DFT results

## β1-Ni3Si, Mo(Si) center, substitution level 1/8
r2SCAN results
density of states within about 0.4 eV of the Fermi energy: 0.584 states/eV per atom

## Ni2RuW(100) surface in #119, 3.7 Å thick
PET-OMat-S (machine-learned potential) results
surface energy γ: 2.65 J/m^2

## Al2Co2Ni3 in #12
HSE06 results
calculated energy band gap: 0.00 eV

## As4Ga4InN in #160, Cd(Ga) center (site 1 of 4), substitution level 1/16
r2SCANh results
remark: doubtful
M_tot per cell: 0.250 Bohr magnetons
largest single-site spin moment (m_max): 0.020 Bohr magnetons

## P2PdW in #194
PET-OMat-S (machine-learned potential) results
arithmetic mean of the Voigt and Reuss shear moduli: 62.06 GPa
isotropic Young's modulus in the Voigt–Reuss–Hill (VRH) scheme: 165.6 GPa
elastic stiffness constant C11: 222.4 GPa
elastic stiffness constant C12: 118.3 GPa
elastic stiffness constant C13: 138.8 GPa
elastic stiffness constant C33: 277.6 GPa

## rock-salt HNa(001) surface, 11.9 Å thick
HSE06@PBE results
ionisation energy: 4.90 eV

## Ga2Y3Zn in #164
MS-B86bl results
density of states within about 0.4 eV of the Fermi energy: 0.554 states/eV per atom

## SrAg4 in I4/mmm
PET-OMAD-S (machine-learned potential) results
arithmetic mean of the Voigt and Reuss shear moduli: 11.50 GPa
isotropic Young's modulus in the Voigt–Reuss–Hill (VRH) scheme: 32.38 GPa
elastic stiffness constant C11: 60.51 GPa
elastic stiffness constant C12: 50.81 GPa
elastic stiffness constant C13: 61.79 GPa
elastic stiffness constant C33: 96.47 GPa

## Al3GaIn4Zr8 in #139
r2SCAN results
mass density: 6.781 g/cm3
average nearest-neighbor distance: 2.979 Å
cell parameter a: 6.147 Å
lattice parameter c: 17.37 Å
Al–neighbour distance averaged over the 12 closest atoms: 2.992 Å
Ga–neighbour distance averaged over the 12 closest atoms: 2.989 Å

## Al3MgRu2 in #123
rev-vdW-DF2 results
calculated energy band gap: 0.00 eV

## Br2Cl4K2W in #87, neutral Cu(i) center, 36 atoms/cell
HSE06 results
remark: doubtful
degree of spin polarisation around E_F: 13.82 %
M_tot per cell: 0.813 Bohr magnetons

## IrSe4Sn in #12, freestanding sheet, 4 layers thick
r2SCAN+D3(BJ)-ATM results
density of states within about 0.2 eV of the Fermi energy: 0.581 states/eV per atom

## AlH6Pr(11-20) surface in #166, 6.3 Å thick
HSE06 results
largest single-site spin moment (m_max): 1.902 Bohr magnetons

## NiRuY2 in #123
PBEsol results
bulk modulus B_0: 108 GPa

## post-perovskite MgGeO3 in Cmcm, P substituting for Mg, 1 in 6
r2SCAN results
M_tot per cell: 1 Bohr magnetons
largest single-site spin moment (m_max): 0.350 Bohr magnetons

## Cd5MgS2Te4 in #8, neutral Va(Te) center (site 3 of 4), 24 atoms/cell
r2SCAN0 results
calculated widest band gap in the vicinity of the Fermi level: 2.279 eV
calculated energy separation between the highest filled and lowest empty states: 2.279 eV

## Al8NiPd7 in #146
EAM (force field) results
mean atomic volume: 15.9 Å^3/atom

## Ba3LaAg4 in P4/mmm, (110) surface, 11.1 Å film
MACE-MPA-0 (machine-learned potential) results
surface energy γ: 0.40 J/m^2

## AlLa2Si2 in #127, neutral Va(Al) center, 30 atoms/cell
r2SCAN results
mean outward relaxation of the nearest neighbours around the defect: 0.097 Å
maximum host-atom displacement: 0.110 Å

## Cl6Cu2Sn in #148, freestanding sheet, 2 layers thick
r2SCAN+rVV10 results
E_vac − E_CBM: 5.05 eV

## YAg in R-3m
r2SCAN results
density of states within about 0.4 eV of the Fermi energy: 0.678 states/eV per atom

## C2SiTi in #115, neutral Va(C) center (next to 2 Si and 2 Ti), 32 atoms/cell
SCAN+rVV10 results
calculated energy separation between the highest filled and lowest empty states: 0.000 eV

## Ce2Ru2Al, (010) film, about 10 Å thick
LDA results
workfunction: 2.79 eV

## Co3Ta(0001) surface in #194, 10.3 Å thick
PBEsol results
net magnetization: 0.55 μB per atom